Calculated properties

* BCl3 adsorbed on bare GaAs(110), coverage 0.74 per nm², intact: r2SCAN+rVV10 shortest adsorbate–surface B–As distance 2.13 Å, largest B-Cl bond length change upon adsorption 0.161 Å